Task: estimate the r2SCAN ΔSCF on r2SCAN+rVV10 geometries result for a surface Cu atom (bonded to 9 Cu, and to Cl of the adsorbate; 0.1 Å above the adsorbate-free surface's top heavy atom; one of 3 alike) beside the adsorbed product of the step HfCl4 → HfCl3* + Cl* on pristine copper (111) substrate (at a coverage of 1.14/nm²) (remark: its lab check passed, but had no case like this; the product may have lower forms).
Answer: Cu 2p3/2 binding energy (referenced to the Fermi level, calibrated to one measured line) 932.55 eV, EB(Cu 2p3/2) − EB(substrate Cu 2p3/2) -0.25 eV, initial-state Cu 2p3/2 chemical shift referenced to the substrate signal -0.36 eV and Cu 2p3/2 core-level shift from the substrate line (final-state part only) 0.11 eV